Crystal	Symmetry	System	Method	Remark	E_f [eV]
open-framework Si (Si24)	Cmcm	neutral Li interstitial, 36-atom cell, from the pure elements	DFT-PBE	doubtful	-0.20
rhombohedral ScGa₂AlO₆	R3	neutral Al vacancy (VAl), relative to the pure elements, supercell of 40 atoms	r2SCAN+D3(BJ)	-	12.87
rhombohedral RbLuOS	R3m	neutral Lu vacancy (VLu), relative to the pure elements, supercell of 28 atoms	PET-OMat-S+D3(BJ) (machine-learned potential)	-	8.36
trigonal SiC	P3m1	neutral C vacancy (VC) (site 1 of 5), 40-atom supercell, Si-rich conditions	PET-OMat-S (machine-learned potential)	-	3.05
monoclinic Cu₃Se₂	Cm	neutral Cu vacancy (VCu) (8-fold site), 30-atom supercell, Cu-rich conditions	DFT-r2SCAN	-	0.15
orthorhombic ordered NbAs₀.₅P₀.₅	Imm2	neutral antisite As on the Nb sublattice (AsNb) (next to 2 As and 4 P), relative to the pure elements, supercell of 36 atoms	DFT (LDA)	doubtful: it includes the strain energy of another functional's geometry	3.58
Hf3Ti2N5	R-3m	neutral Hf vacancy (site 1 of 2), 40-atom cell, from the pure elements	DFT-PBE	doubtful	2.10
ZrTi3Si8	Amm2	neutral Ti-on-Si antisite (next to 4 Si, 2 Ti and 2 Zr), 36-atom cell, from the pure elements	PET-OMat-S (machine-learned potential)	-	0.93
tetragonal TiRuO₄	P4̄2₁m	neutral antisite Ti on the Ru sublattice (TiRu), relative to the pure elements, supercell of 24 atoms	MACE-MPA-0 (machine-learned potential)	-	-6.20
trigonal Mg₂ZnO₃	P3̄m1	neutral antisite Mg on the Zn sublattice (MgZn), relative to the pure elements, supercell of 24 atoms	DFT-PBE	-	-2.84
TlCl	Fm-3m	neutral Tl vacancy, 32-atom cell, Cl-rich	DFT-PBE	-	0.17
Ruddlesden–Popper Sr₃Ir₂O₇	Ccce	neutral O vacancy (VO) (site 1 of 3), relative to the pure elements, supercell of 48 atoms	r2SCAN+rVV10	doubtful: it includes the strain energy of another functional's geometry	4.15
BiSbTe₃	-	neutral antisite Te on the Sb sublattice (TeSb) in a sheet, relative to the pure elements, supercell of 20 atoms	r2SCAN+rVV10	doubtful: it includes the strain energy of another functional's geometry	1.14
cubic Rb₃NaMg₄F₁₂	Im3̄m	neutral H interstitial (Hᵢ), relative to the pure elements, supercell of 40 atoms	DFT-PBE	-	2.70
monoclinic Ag₃Cu₃Sn₂	Pm	neutral antisite Sn on the Ag sublattice (SnAg) (site 1 of 3), relative to the pure elements, supercell of 32 atoms	DFT-r2SCAN	-	0.98
tetragonal ordered Sn₀.₂₅Si₀.₂₅Ge₀.₅	I4̄2d	neutral Si vacancy (VSi), in-plane strain: -3% biaxial, plane: (001), cell size: 32 atoms, μi = μi(pure element)	DFT-PBE	doubtful: it includes the strain energy of another functional's geometry	1.03